Calculated properties

MoRuGe, (11-20) surface slab, slab thickness of about 8 Å, indexed in the ordered cell, Ru atoms nearest the surface replaced with W by LDA -> electron work function 5.07 eV
tetragonal MgZr6Al (P4/mmm) by r2SCAN -> density of states within about 0.4 eV of the Fermi energy 0.886 states/eV per atom